DFT results

With r2SCAN+rVV10, we obtain for CuNbTe2 (P21/m) an elongation of the Wulff shape of 1.12, an equilibrium crystal shape (ECS) flatness of 1.734, a fractional area of the dominant set of symmetry-equivalent faces on the Wulff polyhedron of 45 %, a Wulff-shape surface energy Σγ_hkl A$_{hkl}$/ΣA_hkl of 0.61 J/m^2, a ΔE$_{f}$ (5 nm particle) of -0.284 eV/atom and an ECS sphericity of 0.84.
With r2SCAN+U+rVV10, we obtain for the (10$\bar{1}$6) facet of RhAgO$_{2}$ (P6$_{3}$/mmc, hexagonal) (remark: may be polar) a surface energy per unit area of 1.7 J/m^2.
With DFT (r2SCAN), we obtain for Ni$_{3}$Cu$_{3}$Li$_{4}$Te$_{2}$O$_{16}$ (C2, monoclinic) a bulk elastic modulus of 121 GPa.
With band alignment in G0W0 (on r2SCAN's bands), we obtain for the (0001) surface of BiGeTe3 (P-31m) a G0W0 ionization potential of 5.53 eV, an EA (G0W0) of 4.68 eV, a hole barrier height Φ$_{h}$ from InP (G0W0, most stable facet) of -0.46 eV, a limiting band-offset barrier for carriers from InP (G₀W₀) of -0.46 eV and an E$_{CBM}$ − E$_{CBM}$(InP) for the most stable facet in G₀W₀ of -0.15 eV.